Calculated properties

| formula | space group | system | theory | remark | result |
|---|---|---|---|---|---|
| AlCl3 adsorbed on Al-terminated Al3Ta(110) precovered with 8.6 F per nm² | - | 1.4 nm² cell | RPBE//rev-vdW-DF2 | the same calculation in rev-vdW-DF2 missed its lab check on clean surfaces; the surface itself rearranges | adsorption energy (negative if bound) -0.44 eV |
| amorphous indium gallium oxide with an atomic In:Ga ratio of 2:1 | - | In atom (bonded to 6 O; 3.89 Å from the defect) at an O vacancy (charge +2; the missing O was bonded to 2 In and 1 Ga; nearest metals In at 2.2 Å, In at 2.2 Å, Ga at 2.9 Å, In at 3.1 Å and Ga at 3.2 Å) | r²SCAN | not checked against measurements; a learned potential made the glass; without the cell's charged background, about 0.2 eV higher per unit of positive charge; with the core hole its sign may differ | initial-state In 1s binding-energy shift (relative to its element's mean in the defect-free film) 0.42 eV; initial-state In 1s binding-energy shift (relative to the same atom without the defect) 0.04 eV |
| unsupported (001) slab of rutile SnO₂ (space group P42/mnm) containing 10 cation layers | - | adsorbate density 1 HF/23 Å² on each face | r2SCAN+rVV10 | not checked against measurements; sensitive to the arrangement of H | effective coordination number in cation layer 1 (counted from the face with the higher vacuum level) 4.8; effective coordination number in cation layer 2 (counted from the face with the higher vacuum level) 5.9; effective coordination number in cation layer 3 (counted from the face with the higher vacuum level) 6.0; effective coordination number in cation layer 4 (counted from the face with the higher vacuum level) 6.0; effective coordination number in cation layer 5 (counted from the face with the higher vacuum level) 6.0; effective coordination number in cation layer 6 (counted from the face with the higher vacuum level) 6.0 |
| c-BAs | - | Hfᵢ diffusion, path: the lowest for long-range travel, charge +2 | r²SCAN | not checked against measurements | migration barrier at a hydrostatic volume change of -1.5% 2.451 eV; migration barrier at a hydrostatic volume change of +1.5% 2.361 eV; migration barrier at -2% biaxial strain in the (001) plane in the most favourable orientation 2.431 eV; migration barrier at +2% biaxial strain in the (001) plane in the most favourable orientation 2.304 eV; migration barrier at -1% strain under uniaxial stress along [110] in the most favourable orientation 2.301 eV; migration barrier at +1% strain under uniaxial stress along [110] in the most favourable orientation 2.223 eV |
| gaseous S3 | - | name: trisulfur | G0W0@ωB97X-D3(BJ)//ωB97X-D3(BJ) | - | binding energy of occupied level 1 (counted from the highest, with levels of like energy grouped) 9.9 eV; binding energy of occupied level 2 (counted from the highest, with levels of like energy grouped) 10.1 eV; binding energy of occupied level 3 (counted from the highest, with levels of like energy grouped) 13.6 eV; binding energy of occupied level 4 (counted from the highest, with levels of like energy grouped) 13.9 eV; binding energy of occupied level 5 (counted from the highest, with levels of like energy grouped) 14.5 eV; binding energy of occupied level 6 (counted from the highest, with levels of like energy grouped) 18.6 eV |
| fcc Cu Σ13 (510)[001] symmetric tilt grain boundary containing Pd | - | one solute per 0.98 nm² of boundary area | GGA-PBEsol | only its sign in r2SCAN was checked against measurements | Rice-Wang change in the work of separation per solute atom (negative if embrittling) (solute left where the cleavage finds it) 0.44 eV |
| stibnite Sb₂S₃ | - | vanadium substituting for antimony, Wyckoff 4c, CN = 5 (S), d_avg = 2.70 Å | DD-RSH-CAM | this method missed its lab check on levels | emission width at 300 K (electron capture at charge 0) 0.38 eV |
| amorphous In-Ga-Zn-O (In:Ga:Zn = 1:3:6) | - | O atom (bonded to 2 Ga; to 2 Ga and 1 Zn without the defect; 2.51 Å from the defect) at an O vacancy (charge +2; the missing O was bonded to 2 Ga and 1 Zn; nearest metals Ga at 1.8 Å, Zn at 1.9 Å, Ga at 2.7 Å, In at 3.1 Å and Zn at 3.1 Å) | LAK on r2SCAN geometries | such values missed their lab check; a learned potential made the glass | quadrupole coupling C_Q of ¹⁷O 5.33 MHz |
| amorphous phase of GeSe | - | reaction Ge-Se + H2 → Ge-H + H-Se of one molecule with one Ge-Se bond, cleavage of one 2.53 Å bond selected for a low-lying TS, attacked Ge coordinated to 2 Se and 1 Ge, departing Se to 2 Ge, bond angle 99° at that Se | transition-state theory on r2SCAN+rVV10 | not checked against measurements; a learned potential made the glass; may be several orders of magnitude too high; the highest of 2 saddles; a higher saddle may lie on the way; no tunnelling or back reaction | log10 of the rate constant in s⁻¹ (once the molecule is beside the bond, 25 °C) -1.6; log10 of the rate per bond in s⁻¹ (in equilibrium with the gas at 1 bar, 25 °C) -8.0 |
| the reaction Si2H6* → 2 SiH3* on Ru(0001) precovered with 2.5 acac per nm² | - | 1.59 nm² cell, acac: acetylacetonate | RPBE//rev-vdW-DF2 | an adsorbate has partly split; an adsorbed state may be short-lived; it may split as it lands; the top lies below the separated reactants or products | activation barrier from the adsorbed reactant -0.13 eV |
| near-interface Si dangling bond (two C and one O back-bonds) at SiO₂/3C-SiC(001) | - | 0.7 Å into the 3C-SiC from interface 1, total charge 0, reaction: Si• + H2 → Si-H + H | r²SCAN | one path at one site in one model; the same calculation in HSE06 missed its lab check | forward barrier 0.69 eV |
| HfZrO4 | Pc | Rh on Hf's site, net spin 1 μB at charge -4 and 0 μB at charge -5, in a metastable form at charge -4 | r²SCAN | it has rearranged away from the named sites; one charge is never the lowest (negative U); the host also self-traps holes; such barriers missed their lab check, and real ones can be far lower | Marcus capture barrier (hole capture at charge -5) 1.49 eV |